r²SCAN+D3(BJ) gives C<sub>3</sub>H<sub>5</sub>N<sub>3</sub>O<sub>8</sub> [Cmc2<sub>1</sub>, No. 36] (under biaxial strain of -0.5% in the (001) plane) (remark: doubtful) an electron band mass of 6.59 m₀.

r²SCAN+D3(BJ) predicts that Al<sub>2</sub>TeS<sub>4</sub> [C2/m, No. 12] (lattice fixed to that of In<sub>2</sub>TeS<sub>4</sub>) has a Hill-averaged shear modulus G<sub>H</sub> of 10.80 GPa, a Young's modulus (Voigt–Reuss–Hill average) of 23.48 GPa and a ν<sub>H</sub> of 0.087.